Computed values

We ran DFT (PBEsol) on LaY2LuO6 [Cm] and found that its calculated band gap is 3.42 eV.
When tetragonal BiCa2NbO6 [I4/m, tetragonal] (cell parameters taken from Sr2BiNbO6) is calculated with DFT (PBE), the electron effective mass is 0.59 m_e.
We ran PW91 on tetragonal CoFe2Ni [P4/mmm, tetragonal] (+0.5% biaxial strain parallel to (001)) (remark: doubtful) and found that its mean in-plane stress, positive in tension is 0.044 GPa.
We ran MACE-MPA-0 (machine-learned potential) on cubic Cr3HfN4 [Pm-3m, cubic] (remark: not the ground state) and found that its formation energy is -0.75 eV/atom.
When trigonal AlN2Y [P3m1, trigonal] is calculated with DFT (PBEsol), the volume is 14.1 Å³/atom.
When trigonal HgS2TeZn2 [P3m1, trigonal] (cell parameters taken from Cd2HgS2Te) is calculated with PET-OMAD-S (machine-learned potential), the elastic constant C44 is 16.20 GPa, the Poisson's ratio (Hill average) is 0.249, the longitudinal speed of sound in a polycrystal is 2.915 km/s, the transverse speed of sound in a polycrystal is 1.685 km/s and the elastic Debye temperature is 183.8 K.
We ran PET-OMat-S+D3(BJ) (machine-learned potential) on a 2D sheet of CaH4O4Zn (both in-plane lattice constants changed by -1%) and found that its energy relative to the unstrained cell is 0.914 meV/atom and its mean in-plane stress, positive in tension is -0.742 N/m.
When monoclinic GeSi3TaZr3 [Pm, monoclinic] is calculated with vdW-DF-cx, the volume is 17.2 Å³/atom.
We ran DFT (PBEsol) on trigonal Pb2SeSnTe2 [P-3m1, trigonal] (under uniaxial strain of +2.4% in the [11-20] direction, other dimensions fixed) and found that its calculated smallest direct gap is 0.265 eV.
We ran DFT (PBEsol) on CsCl-type AuMg and found that its density of states within about 0.2 eV of the Fermi level is 0.281 states/eV per atom, its mean Fermi velocity is 13.44 10⁵ m/s, its shear modulus (Hill average) is 32.50 GPa, its Young's modulus (Hill average) is 87.38 GPa, its elastic constant C11 is 111.1 GPa and its elastic constant C12 is 84.79 GPa.
We ran DFT (PBEsol) on tetragonal barium [I4/mmm, tetragonal] and found that its density is 3.908 g/cm³, its mean distance to the nearest neighbour is 4.232 Å, its lattice constant a is 4.894 Å, its lattice constant c is 4.872 Å and its shortest distance from Ba to another atom is 4.232 Å. Experimentally, Ba (bcc, Im-3m) has a density of 3.59 g/cm³ (293 K, X-ray diffraction).
We ran PET-OMat-S+D3(BJ) (machine-learned potential) on orthorhombic MoSe6Te2W3 [Pmm2, orthorhombic] and found that its lowest optical phonon at the zone centre (negative if imaginary) is 22.24 cm⁻¹.
We ran r2SCAN+D3(BJ) on chalcopyrite lithium thioindate [I-42d, tetragonal] and found that its lowest optical phonon at the zone centre (negative if imaginary) is 86.11 cm⁻¹.
We ran PET-OMAD-S (machine-learned potential) on marcasite iron disulfide and found that its shear modulus (Hill average) is 126.6 GPa, its Young's modulus (Hill average) is 301.7 GPa, its Poisson's ratio (Hill average) is 0.192, its longitudinal speed of sound in a polycrystal is 8.060 km/s, its transverse speed of sound in a polycrystal is 4.977 km/s and its elastic Debye temperature is 695.2 K. Experimentally, FeS2 (cubic, Pa-3) has a Debye temperature of 630 K (calorimetric). Experimentally, FeS2 (pyrite, Pa-3) has a shear modulus of 132.5 GPa (isotropic polycrystalline average), a Young's modulus of 299.9 GPa, a Poisson's ratio of 0.137, a longitudinal speed of sound of 8.1 km/s (isotropic polycrystalline average) and a transverse speed of sound of 5.18 km/s.
We ran DFT-LDA on orthorhombic NbSe8W3 [Imm2, orthorhombic] (+1% biaxial strain parallel to (010)) (remark: doubtful) and found that its density of states within about 0.4 eV of the Fermi level is 0.260 states/eV per atom.
When trigonal HfMo5N6 [P-31m, trigonal] is calculated with r2SCAN+SOC, the density of states within about 0.4 eV of the Fermi level is 0.465 states/eV per atom.
When tetragonal Pb3SeSnTe3 [P4/mmm, tetragonal] is calculated with GFN1-xTB (tight binding) (remark: without LO-TO splitting), the highest zone-center phonon is 174 cm-1.
When rhombohedral BN2Sb [R3m, rhombohedral] is calculated with SCAN, the calculated band gap is 0.00 eV.
When CdHgSSe [Pmm2] is calculated with r2SCAN meta-GGA, the lattice constant a is 4.270 Å, the lattice constant b is 4.273 Å, the lattice constant c is 6.008 Å, the density is 6.424 g/cm³ and the mean distance to the nearest neighbour is 2.585 Å.
When trigonal Ag7In3 [P3m1, trigonal] (-1.5% biaxial strain parallel to (0001)) is calculated with LDA (VWN), the density of states within about 0.2 eV of the Fermi level is 0.325 states/eV per atom.
When trigonal Ga4Se3Te [P3m1, trigonal] (+1% biaxial strain parallel to (0001)) is calculated with PET-OMat-S+D3(BJ) (machine-learned potential), the volume is 26.2 Å³/atom.
We ran DFT (PBEsol) on a 2D sheet of AlGa2Sb3Te9 (remark: doubtful) and found that its work function is 4.96 eV.
When ferroelectric lithium niobate [R3c, rhombohedral] (+1.5% biaxial strain parallel to (0001)) is calculated with DFT-LDA, the energy relative to the unstrained cell is 2.879 meV/atom and the mean in-plane stress, positive in tension is 3.362 GPa.
We ran MACE-MPA-0 (machine-learned potential) on trigonal CGePb2 [P3m1, trigonal] and found that its lowest optical phonon at the zone centre (negative if imaginary) is 15.15 cm⁻¹.
We ran SevenNet-l3i5 (machine-learned potential) on rhombohedral GePt2Ru2Si [R3m, rhombohedral] and found that its formation energy is -0.33 eV/atom.
When hexagonal tin carbide [P63mc, hexagonal] is calculated with r2SCAN meta-GGA, the volume is 16.0 Å³/atom.
When Cu2O [Pn-3m] is calculated with PET-MAD-S 1.6 (machine-learned potential), the bulk modulus is 128 GPa. Experiment gives Cu2O (Pn-3m) a bulk modulus of 105.7 GPa (Cu2O type, 293 K, adiabatic, Hill average from single-crystal elastic constants, ultrasonic pulse).
When a 2D sheet of BrNSn2 (-0.8% in-plane uniaxial strain perpendicular to the shortest lattice vector) is calculated with DFT (PBE), the energy relative to the unstrained cell is 0.220 meV/atom and the uniaxial stress, positive in tension is -0.284 N/m.
When trigonal SSe2V2 [P-3m1, trigonal] (under 0.5 GPa) is calculated with PBE+D3(BJ), the magnetic moment is 0.80 μB/atom.
We ran GW (G₀W₀@LDA) on B2 cesium bromide and found that its calculated smallest direct gap is 6.489 eV. In the lab, it shows a band gap of 7.3 eV (CsCl type, mostly low-temperature values).
We ran DFT (PBEsol) on monoclinic HfSi4TiW2 [Pm, monoclinic] and found that its shortest distance from Ti to its first shell of neighbours is 2.595 Å and its longest distance from Ti to its first shell of neighbours is 2.704 Å.
We ran DFT (PBE) on beta-quartz silica (+2% (11-20) biaxial strain, out-of-plane dimension fixed) and found that its energy relative to the unstrained cell is 10.09 meV/atom and its mean in-plane stress, positive in tension is 5.762 GPa.